DFT results

formula  symmetry  method  remark  E_form [eV/atom]
trigonal MgPb2I6  P-31m  PET-OMAD-S+D3(BJ) (machine-learned potential)  -  -1.08
Y2PtAl  Amm2  HSE06  -  -0.94
orthorhombic Zn3TeS2  I2_12_12_1  HSE06  -  -0.62
orthorhombic GaHfGe  Imma  r2SCAN  -  -0.10
hexagonal KICl2 (potassium iododichloride)  P6_3/mmc  LDA  -  -1.32
ZrSn2Te6  R-3  SCAN+rVV10  -  -0.30
monoclinic Sn3CSi6  Cm  LAK  doubtful: it includes the strain energy of another functional's geometry  0.28
orthorhombic AlIn4Sb5  Imm2  PBEsol  -  -0.08
TaAlCo4  F-43m  HSE06  -  0.27
AgLaPtAu  R3m  PET-MAD-S 1.6 (machine-learned potential)  -  -0.66
tetragonal NbTa2VC4  P4/mmm  HSE06  doubtful: it includes the strain energy of another functional's geometry  -0.64
triclinic NbTa3As4P4  P1  optB88-vdW  doubtful: it includes the strain energy of another functional's geometry  -0.56
tetragonal Cu3Zr2  P4/nmm  MACE-MPA-0 (machine-learned potential)  -  -0.13
GaSbOS2  P4/nmm  r²SCAN+D3(BJ)  -  -0.65
monoclinic TiW2Ta  C2/m  r2SCAN  -  -0.02
monoclinic Al4NbTi3  C2/m  HSE06  -  -0.45
hexagonal InPdSr  P-6m2  r2SCAN  -  -0.63
orthorhombic IrSiGe  Pmn2_1  PBEsol  -  -0.37
NbTaMo4  Cmm2  HSE06  -  -0.08
orthorhombic GaAgSr2  Amm2  HSE06  -  -0.30
tetragonal PtMnZr  P4/nmm  PET-OMat-S (machine-learned potential)  not the ground state  -0.43
tetragonal NbGaPb2O6  P4/mmm  r2SCAN  -  -2.09
Au6LiAg  Cmmm  HSE06  -  -0.18
orthorhombic GaScO3  Pcca  r2SCAN  -  -2.89
Zr2NbNi2  Immm  HSE06  -  -0.17
CaRuIrAs2  I-4m2  OFR2  -  -0.63
Li3AlGa2O6  P-31m  HSE06  -  -2.23
trigonal Cu9Au2Al  P-3m1  BLYP  -  -0.07
Ti3Ir2In3  P-62m  LDA  -  -0.58
monoclinic Ta4Te5Se3  Cm  r²SCAN+D3(BJ)  -  -0.57
orthorhombic TaW2TiSi4  Pmm2  PET-OMat-S (machine-learned potential)  -  -0.22
Sc2C  Fd-3m  HSE06  doubtful: it includes the strain energy of another functional's geometry  -0.62